First-principles data

compound & symmetry & case & functional & result \\
\hline
cubic In$_3$AlAs$_4$ & P-43m, No. 215 & point defect Mo$_{\mathrm{i}}$, an ordered alloy & DD-RSH-CAM & Mo–Al nearest-neighbour bond length for charge +3 2.78 Å; Mo–Al nearest-neighbour bond length for charge +2 2.61 Å \\
CuAu-ordered GaAlAs$_2$ & P-4m2, No. 115 & point defect Mo$_{\mathrm{i}}$, an ordered alloy & HSE & Mo–Al nearest-neighbour bond length for charge +2 2.64 Å; Mo–Ga nearest-neighbour bond length for charge +1 2.59 Å; Mo–Ga nearest-neighbour bond length for charge 0 2.53 Å \\